First-principles data

Formula; Space group; Case; Theory; Remark; DFT-RPBE adsorption energy of atomic hydrogen minus that of CO [eV]
MgNiIn4; Cmcm, no. 63; slab: large; RPBE; +1.23 eV on another face; 0.85